ordered Ta0.5Nb0.5S2 (Pm, #6) | r2SCAN+rVV10 | exfoliation energy: 22.0 meV/Å² | exfoliation energy: 71 meV/atom | layer ionisation energy: 6.25 eV